compound; space group; system; method; remark; result
bare W(110); -; "surface W atom (bonded to 10 W, and to Ga and C of the adsorbate; 0.1 Å above the adsorbate-free surface's top heavy atom) beside reacted GaEt3 (split into C4H10Ga (on W) and C2H5 (on W)), coverage 0.88 per nm²"; r2SCAN ΔSCF on r2SCAN+rVV10 geometries; "its lab check passed, but had no case like this; other products may be lower"; "core-level W 4f7/2 binding energy (from the Fermi level, calibrated to one measured line) 31.35 eV; core-level W 4f7/2 binding-energy shift (relative to the substrate's own line) -0.04 eV; initial-state part of the W 4f7/2 shift (relative to the substrate's own line) 0.10 eV; final-state (screening) part of the W 4f7/2 shift (relative to the substrate's own line) -0.14 eV"
the reaction RuO(cymene)* → Ru(cymene)* + O* on Ru(10-15); -; cymene: p-cymene; rev-vdW-DF2; "this method puts whole depositions too far uphill; a bond is so stretched that an adsorbate may be little more than its pieces"; reaction energy (each species adsorbed separately) -0.61 eV
amorphous 1:3:2 indium-gallium-zinc oxide; -; "Ga atom (with a share of the trapped electrons; neighbours O at 1.88, 1.90 and 1.94 Å; nearest metal Ga at 2.51 Å; 1.44 Å from the defect) at an O vacancy (charge 0; the missing O was bonded to 1 In and 3 Ga; nearest metals Ga at 1.4 Å, Ga at 1.5 Å, Ga at 2.4 Å, In at 2.4 Å and Ga at 3.2 Å)"; r²SCAN; "such values missed their lab check; a learned potential made the glass"; "quadrupole coupling C_Q of ⁷¹Ga 20.8 MHz; field-gradient asymmetry η 0.06"
reaction [CdCl(H₂O)₅]⁺ + Cl⁻ ⇌ [CdCl₂(H₂O)₄] + H₂O in aqueous solution; -; -; PBE0-D3(BJ)/SMD//B3LYP-D4 with no outer waters; "the same calculation in ωB97M-V/SMD missed its lab check; the method's mean absolute error on like measurements is 8.8 log units"; log10 of the binding constant at 25 °C 8.6
3C-SiC; F-43m; P–O complex (P(Si)–O(C)), most favourable atomic arrangement for each defect charge; r²SCAN; "the pair may not be bound; one charge would lose its carrier to a band; not checked against measurements"; "transition level above valence band (+3/+2) -0.07 eV; pressure coefficient of the transition level's height above the valence band (+3/+2) 5 meV/GPa; pressure coefficient of the transition level's depth below the conduction band (+3/+2) -8 meV/GPa"
gas-phase reaction SnCl2(OiPr)2 → SnCl(OiPr)2 + Cl; -; -; CCSD(T)//PBE0-D3(BJ); -; bond dissociation enthalpy at 298 K 361.4 kJ/mol
amorphous SiO2 with 4.1 OH per nm²; -; "band of the bend of OH bonded to Si (mixed with the motion of the slab's own bonds; Si-O stretch of OH bonded to Si; the 2nd highest in wavenumber of 3 such; one mode per cell) at the reacting site after the step O-H* + SiMe3Cl → O-SiMe3* + HCl, 1.5 nm² cell"; GGA-PBEsol; "not checked against measurements; one small patch, and a learned potential made the glass; the product may have lower forms; rough, from few k-points"; infrared intensity (per cell, summed over both in-plane directions) 5.3 km/mol
TiN(100) (clean surface); -; "RuO4 adsorbed on a full inhibitor layer of HCOOH (bound by HCOOH → CHO2* + ½ H2; 5.6 per nm²), less one molecule per cell,, 1.78 nm² surface unit cell"; r2SCAN+rVV10; -; "shortest distance from the molecule's O to the surface's Ti 1.76 Å; height of the precursor's Ru above the undisturbed layer's top heavy atom 0.8 Å; net Bader charge of the adsorbed molecule -1.52 e"
aqueous conversion of [NbOF2(OH)3]²⁻ (octahedral, singlet) to [NbO2F2(OH)]²⁻ (trigonal bipyramidal, singlet); -; stoichiometry completed with H₂O(l); PBE0-D3(BJ)/SMD//B3LYP-D4 with no outer waters; not checked against measurements; standard Gibbs energy change at 25 °C 2.4 kJ/mol
reaction CHC* + O* → C2* + OH* on the Mo(110) surface; -; -; r2SCAN+rVV10//rev-vdW-DF2; the same calculation in rev-vdW-DF2 missed its lab check; activation barrier from the separately adsorbed reactants 1.76 eV
rock salt GaN with Ti on 12.5% of the cation sites and compensating vacancies on 4.17% of the cation sites; -; stress-free, one quasi-random Ga40Ti6N48 cell; DFT-LDA; the same calculation in r2SCAN+rVV10 missed its lab check; energy relative to the wurtzite phase 602.2 meV per formula unit
pair of neutral Sr and Ta atoms in vacuum; -; for the lowest-energy unrestricted determinant found; scalar-relativistic LDA; unlike r2SCAN's; "net number of unpaired spins (1.2 Å apart) 1; net number of unpaired spins (1.8 Å apart) 1; net number of unpaired spins (2 Å apart) 1"
Si₃Ge:Te (P-4m2, [Te] = 2.5×10²⁰ cm⁻³, 2.08% of Ge sites); -; atomically ordered alloy, neutral dopants on a regular lattice, r2SCAN cell of the dopant-free crystal, SOC off; r²SCAN; the same calculation in HSE06 missed its lab check; "optical effective mass along c (undoped host with as many electrons in rigid bands) 0.384 m_e; optical effective mass perpendicular to c (undoped host with as many electrons in rigid bands) 0.462 m_e"
an adlayer of Al(CH3) on Al/Co-terminated CoAl(110); -; 0.91 nm² cell; RPBE//rev-vdW-DF2; "not checked against measurements; the program warned about an electronic state"; mean formation energy per adsorbate (5.5 per nm², against Al(s), CH4(g) and H2(g)) -0.59 eV
interstitial H near the monoclinic HfO₂(001)/amorphous SiO₂ interface; -; 1.5 Å into the amorphous SiO2 from interface 1, bonded to 1 O at charge +1, bonded to 1 Si at charge -1, Fermi level at the VBM of monoclinic HfO2, against H2 molecules; HSE; "one site in one model; the H stays a proton, with its electrons on the stack's own atoms; not checked against measurements"; formation energy (charge 0) 1.73 eV
pair of neutral V and Pb atoms in vacuum; -; lowest of the calculated electronic states; scalar-relativistic r2SCAN; -; "energy of the next electron configuration found above the lowest (1.8 Å apart) 0.21 eV; energy of the next electron configuration found above the lowest (2 Å apart) 0.13 eV; energy of the next electron configuration found above the lowest (2.2 Å apart) 0.01 eV; energy of the next electron configuration found above the lowest (2.4 Å apart) 0.05 eV"
pair of neutral Na and Nb atoms in vacuum; -; lowest-energy state found, with respect to the isolated atoms; scalar-relativistic Hartree-Fock; not checked against measurements; "interaction energy (1.8 Å apart) 4.965 eV; interaction energy (2 Å apart) 2.958 eV; interaction energy (2.2 Å apart) 1.685 eV; interaction energy (2.4 Å apart) 0.882 eV; interaction energy (2.6 Å apart) 0.408 eV"
amorphous InGaZnO4 (cooled at 3 K/ps); -; "O atom (bonded to 2 In and 2 Ga; 3.24 Å from the defect) at an O vacancy (charge +2; the missing O was bonded to 3 In; nearest metals In at 2.2 Å, In at 2.3 Å, In at 2.4 Å, Zn at 2.8 Å and Ga at 3.4 Å)"; r²SCAN; "not checked against measurements; a learned potential made the glass; includes a lasting rearrangement of the glass; without the cell's charged background, about 0.2 eV higher per unit of positive charge; with the core hole its sign may differ"; "initial-state O 1s binding-energy shift (relative to its element's mean in the defect-free film) 0.32 eV; initial-state O 1s binding-energy shift (relative to the same atom without the defect) -0.17 eV"
amorphous 5:1:3 indium-gallium-zinc oxide; -; "O atom (bonded to 2 In and 2 Zn; 3.10 Å from the defect) (the higher in coupling of 2 such) at an O vacancy (charge 0; the missing O was bonded to 3 In and 1 Zn; nearest metals Zn at 1.6 Å, In at 2.0 Å, In at 2.2 Å, In at 2.4 Å and In at 3.6 Å)"; LAK on r2SCAN geometries; "such values missed their lab check; a learned potential made the glass; it may ionize in a larger cell; the sign means little, as η is near 1"; quadrupole coupling C_Q of ¹⁷O 2.08 MHz
AlCl₂* dissociation to AlCl* + Cl* at the (211) surface of rhodium; -; -; rev-vdW-DF2; -; "Al-Cl distance in the transition state (breaking bond) 2.64 Å; magnitude of the transition state's imaginary frequency (rigid slab) 26 cm-1; net Bader charge on the adsorbate in the transition state 0.77 e; zero-point correction to the forward barrier 0.00 eV"
β-Si₃N₄(10-10) terminated with 4.5 NH₂ and 4.5 NH groups per nm²; -; reaction NH2* + aniline → NHPh* + NH3 (surface group's replacement), 1.32 nm² surface cell; transition-state theory on rev-vdW-DF2//r2SCAN+rVV10; not checked against measurements; "log10 of the rate constant of crossing the barrier in s⁻¹ (from the adsorbed state, 100 °C) -8.7; log10 of the rate constant of crossing the barrier in s⁻¹ (from the adsorbed state, 200 °C) -4.1; log10 of the rate constant of crossing the barrier in s⁻¹ (from the adsorbed state, 300 °C) -1.1; log10 of the rate constant of crossing the barrier in s⁻¹ (from the adsorbed state, 400 °C) 1.0"
the reaction CH3NCCH2* → CH3N* + CH2C* on Al/Ni-terminated NiAl(110); -; -; RPBE//rev-vdW-DF2; -; "activation barrier from the adsorbed reactant 1.25 eV; energy of the transition state relative to the gas-phase reactant 0.54 eV"
Al-terminated CsCl-type RuAl(111) with a flat, clean surface; -; primitive surface cell; PBEsol + Boltzmann transport; the same calculation in r2SCAN missed its lab check on pure metals; "diffuseness 1 - p of electron scattering (share of drift momentum lost, 0 if specular) 0.688; added resistivity times thickness per surface of a thick film 7.90 μΩ cm nm; diffuseness 1 - p of electron scattering (share of drift momentum lost, 0 if specular) (before relaxation) 0.661; added resistivity times thickness per surface of a thick film (if it were fully diffuse) 11.49 μΩ cm nm"
F atom transfer from adsorbed SiCl₂F to the Si-terminated NiSi₂(111) surface, leaving SiCl₂*; -; -; rev-vdW-DF2; this method missed its lab check; activation barrier from the adsorbed reactant 1.06 eV